Calculated properties

Q: What does r2SCAN+rVV10 give for PrYbSe3 (Cmcm) (calculated at 600 K)?
A: The frequency ω at which the normalized cumulative κL reaches 50% is 46 cm^-1 and the frequency ω at which the normalized cumulative κL reaches 90% is 124 cm^-1.

Task: estimate the DFT-r2SCAN result for La4N2S3 (Pnnm) (calculated at 600 K).
Answer: frequency ω at which the normalized cumulative κL reaches 50% 51 cm^-1 and frequency ω at which the normalized cumulative κL reaches 90% 171 cm^-1

Task: estimate the DFT-r2SCAN result for Sr3CuPtO6 (C2/c) (at 300 K).
Answer: frequency ω at which the normalized cumulative κL reaches 50% 63 cm^-1 and frequency ω at which the normalized cumulative κL reaches 90% 157 cm^-1

Task: estimate the r2SCAN+rVV10 result for ZrNCl (R-3m) (at 300 K).
Answer: frequency ω at which the normalized cumulative κL reaches 50% 87 cm^-1 and frequency ω at which the normalized cumulative κL reaches 90% 199 cm^-1

Q: What does r2SCAN+rVV10 give for Cd2Sn2As3P (C2) (calculated at 600 K)?
A: The frequency ω at which the normalized cumulative κL reaches 50% is 29 cm^-1 and the frequency ω at which the normalized cumulative κL reaches 90% is 79 cm^-1.

Task: estimate the r2SCAN+rVV10 result for ordered Ga0.875Al0.125Sb (F-43m) (calculated at 300 K).
Answer: frequency ω at which the normalized cumulative κL reaches 50% 32 cm^-1 and frequency ω at which the normalized cumulative κL reaches 90% 69 cm^-1

Task: estimate the r2SCAN+rVV10 result for Bi6TeO12 (R-3) (calculated at 600 K).
Answer: frequency ω at which the normalized cumulative κL reaches 50% 39 cm^-1 and frequency ω at which the normalized cumulative κL reaches 90% 144 cm^-1

Task: estimate the DFT-r2SCAN result for K2PbP4O12 (I-4) (at 300 K).
Answer: frequency ω at which the normalized cumulative κL reaches 50% 38 cm^-1 and frequency ω at which the normalized cumulative κL reaches 90% 490 cm^-1

Task: estimate the DFT-r2SCAN result for half-Heusler ZrCoSb (F-43m) (calculated at 300 K).
Answer: frequency ω at which the normalized cumulative κL reaches 50% 115 cm^-1 and frequency ω at which the normalized cumulative κL reaches 90% 187 cm^-1

Q: What does r2SCAN+rVV10 give for BaErCuSe3 (Cmcm) (calculated at 600 K)?
A: The frequency ω at which the normalized cumulative κL reaches 50% is 41 cm^-1 and the frequency ω at which the normalized cumulative κL reaches 90% is 99 cm^-1.

Q: What does r2SCAN+rVV10 give for IrSb3S6 (P2_1/m) (calculated at 600 K)?
A: The frequency ω at which the normalized cumulative κL reaches 50% is 53 cm^-1 and the frequency ω at which the normalized cumulative κL reaches 90% is 112 cm^-1.

Task: estimate the DFT-r2SCAN result for CaMg2S3 (P-3m1) (at 600 K).
Answer: frequency ω at which the normalized cumulative κL reaches 50% 121 cm^-1 and frequency ω at which the normalized cumulative κL reaches 90% 244 cm^-1